First-principles data

* Sn2Si4C3Ge3 [Pmm2, orthorhombic]: AM05 (remark: doubtful: it includes the strain energy of another functional's geometry) E_form 0.39 eV/atom
* AuBiS [P1, triclinic]: TM (remark: doubtful: it includes the strain energy of another functional's geometry) E_form 0.09 eV/atom
* TiW2CuCo8 [P3m1, trigonal]: GGA-PBEsol E_form -0.06 eV/atom
* VTaCoSi2 [I-4m2, tetragonal]: GGA-PBEsol E_form 0.01 eV/atom
* CoPdPt6Ge4 [Pm, monoclinic]: rev-vdW-DF2 (remark: doubtful: it includes the strain energy of another functional's geometry) E_form -0.30 eV/atom
* SiGe2C [P3m1]: rev-vdW-DF2 E_form 0.96 eV/atom
* Ba2HfSnS6 [Pmn21, orthorhombic]: r²SCAN E_form -1.70 eV/atom
* ScZrTaO6 [P-31c, trigonal]: r²SCAN E_form -3.48 eV/atom
* Sr3Al2Cd4 [C2/m]: r²SCAN E_form -0.32 eV/atom
* CdHg2S2Se [R3m, rhombohedral]: r²SCAN E_form -0.38 eV/atom
* Pb3Se4 [C2/m, monoclinic]: PET-OMAD-S (machine-learned potential) E_form -0.29 eV/atom
* LiCa5Hg5Sn [Imm2, orthorhombic]: MACE-MPA-0 (machine-learned potential) E_form -0.53 eV/atom
* FeRh2Zn [P4/mmm]: WC (remark: doubtful: it includes the strain energy of another functional's geometry) E_form -0.23 eV/atom
* TaW3Cu2 [Cmmm, orthorhombic]: HSE E_form 0.29 eV/atom
* HgSnSe [P3m1, trigonal]: OFR2 E_form -0.23 eV/atom
* Ga2Al4As5P [P3m1, trigonal]: r2SCAN+D3(BJ) (remark: doubtful: it includes the strain energy of another functional's geometry) E_form -0.56 eV/atom